* a-InGaZnO₄, In atom (bonded to 5 O and 1 H; to 6 O without the defect; 2.18 Å from the defect) at an O vacancy holding one H (charge +1; as H on metal; the missing O was bonded to 3 In and 1 Ga; nearest metals In at 2.1 Å, In at 2.2 Å, Ga at 2.3 Å, In at 2.3 Å and Ga at 3.3 Å): LAK on r2SCAN geometries (remark: such values missed their lab check, which had only other elements; a learned potential made the glass) quadrupole coupling C_Q of ¹¹⁵In -114 MHz
* amorphous oxide with a metal composition of In:Ga:Zn = 3:1:1, In atom (with a share of the trapped electrons; neighbours O at 2.16, 2.17, 2.23 and 2.28 Å; nearest metal In at 2.88 Å; 1.66 Å from the defect) at an O vacancy (charge 0; the missing O was bonded to 3 In; nearest metals In at 1.7 Å, In at 1.8 Å, In at 2.2 Å, In at 3.2 Å and Ga at 3.6 Å): HSE06 on r2SCAN geometries (remark: such values missed their lab check, which had only other elements; a learned potential made the glass) quadrupole coupling C_Q of ¹¹⁵In 138 MHz, field-gradient asymmetry η 0.53
* amorphous oxide with a metal composition of In:Ga:Zn = 4:1:1, In atom (bonded to 6 O at 2.07 to 2.49 Å), defect-free, quenched sample 4: r²SCAN (remark: such values missed their lab check, which had only other elements; a learned potential made the glass) quadrupole coupling C_Q of ¹¹⁵In 219 MHz, field-gradient asymmetry η 0.83